At the HSE level, BaLa₂Zn₂ [Cmmm] shows a Θ_D (elastic) of 146.0 K.

According to M06-SX, NaP₃ [I4/mcm] has a theoretical minimum direct energy gap of 1.512 eV.